Computed values

HSE predicts that titanium monoaluminide in P3m1 has an average DOS within approximately ±0.4 eV of the Fermi level of 0.622 states/eV per atom. GGA-PBEsol predicts that neutral antisite Nb on the Ti sublattice (site 3 of 3) in Zr2Ti3NbN6 in P3m1 (48-atom cell) has an average DOS within approximately ±0.4 eV of the Fermi level of 0.389 states/eV per atom. HSE12 gives YbNi2Si2 in I4/mmm an average DOS within approximately ±0.4 eV of the Fermi level of 0.450 states/eV per atom. BEEF-vdW predicts that a substitutional Si impurity at the Co site in Heusler FeCo2Ga (1 in 16) has an average DOS within approximately ±0.4 eV of the Fermi level of 0.547 states/eV per atom, a spin polarization near the Fermi level of -30.27 %, a total spin moment ms of the cell of 40.68 μ_B and a largest atomic spin magnetic moment of 2.804 μ_B. vdW-DF-cx gives a neutral Co vacancy in Mg2RuCoSb2 in C2/c (24-atom cell) an average DOS within approximately ±0.4 eV of the Fermi level of 0.588 states/eV per atom, a total spin moment ms of the cell of 0.001 μ_B and a largest atomic spin magnetic moment of 0.001 μ_B. HSE predicts that a sheet of KOsOCl4 has an average DOS within approximately ±0.4 eV of the Fermi level of 0.041 states/eV per atom, a spin polarization near the Fermi level of -77.52 % and a largest atomic spin magnetic moment of 1.282 μ_B. r2SCAN+D3(BJ) predicts that HfTi3VN5 in Cm has an average DOS within approximately ±0.4 eV of the Fermi level of 0.396 states/eV per atom. GGA-PBEsol predicts that a neutral Hf-on-Ta antisite (site 1 of 2) in HfZr3Ta2N6 in Cm (36-atom cell) has an average DOS within approximately ±0.4 eV of the Fermi level of 0.322 states/eV per atom.